Calculated properties

compound & space group & system & theory & remark & result \\
\hline
SnSi₃S₄Te₄ & P1, #1 & - & HSE06+D3(BJ) & doubtful: it includes the strain energy of another functional's geometry & ΔE_mix vs. P21/c SiSTe and P21/c SnSTe 1.092 meV/atom \\
Y₂OS₂ (001) surface & P2₁/c, #14 & 10.1 Å film & HSE03 & - & theoretical min. direct gap 3.482 eV \\
Pd₁₂GaSb₃ (palladium gallium antimonide) & P4/mmm, #123 & neutral Pd-on-Sb antisite (site 2 of 2), 32-atom cell & r2SCAN & - & mean outward displacement of first-shell atoms from the defect site -0.007 Å; maximum change in position of a host atom 0.121 Å \\
CaAl2Si2-type Mg₂BaAs₂ (112̄0) surface & - & 11.2 Å film & PBEsol & - & E_vac − E_VBM 4.04 eV \\
MoAlGe (molybdenum aluminum germanide) & Fmm2, #42 & - & PBEsol+DMFT & - & largest long-lived d-shell local moment in the paramagnetic state 0.179 Bohr magnetons; largest instantaneous d-electron local moment 1.761 Bohr magnetons; quasiparticle mass enhancement 1/Z 1.135 \\
Zr₂Hf₃Se₆Te₄ & P3m1, #156 & Sn-for-Zr substitution (site 1 of 2), 1 in 6 & PBEsol & doubtful: it includes the strain energy of another functional's geometry & ΔE_sub 3.28 eV \\
Ta₃CrC₄ (tantalum chromium carbide) & P4/mmm, #123 & Fe-for-Cr substitution, 1 in 4 & PBEsol & - & density of electronic states g(E) within roughly 0.4 eV on either side of the Fermi level 0.435 states/eV per atom; electron spin polarization in an energy window around E_F 6.91 %; net spin magnetisation per cell 7.405 Bohr magnetons; largest on-site spin moment 2.124 Bohr magnetons \\
Fe4Zn3 & - & (001) film, about 10 Å thick ({100} on the underlying cubic axes) & r2SCAN & - & density of electronic states g(E) within roughly 0.2 eV on either side of the Fermi level 0.707 states/eV per atom; electron spin polarization in an energy window around E_F -46.80 %; largest on-site spin moment 2.745 Bohr magnetons \\